Simulation summary

When Bi4SiTe7 (space group P-3m1) is calculated with r2SCAN+rVV10, the ρ is 7.34 g cm⁻³, the formation energy ΔEcp relative to the most competing phases is 76 meV per atom and the cohesive energy Ec is 2.88 eV atom⁻¹.
We ran DFT (r2SCAN) on tetragonal Hf2ZrMoO (space group P4/mmm, No. 123) and found that its ρ is 11.13 g cm⁻³, its cohesive energy Ec is 6.56 eV atom⁻¹ and its electronic density of states at the Fermi level N(EF) is 0.757 per eV per atom.
We ran r2SCAN+U on monoclinic Na2PbNiO4 (space group C2/m, No. 12) and found that its ρ is 6.59 g cm⁻³.
We ran DFT (r2SCAN) on delafossite copper(I) chromite and found that its ρ is 5.66 g cm⁻³, its formation energy ΔEcp relative to the most competing phases is -47 meV per atom and its cohesive energy Ec is 5.03 eV atom⁻¹.